Task: estimate the r²SCAN result for the Al-O pair (Al on Cu's site and interstitial O) in Cu (space group Fm$\bar{3}$m, cubic) (108-site supercell, pair distance 1.77 Å, no shared host neighbors, O coordinated to 5 Cu) (remark: not checked against measurements).
Answer: binding energy (positive for attraction) 0.661 eV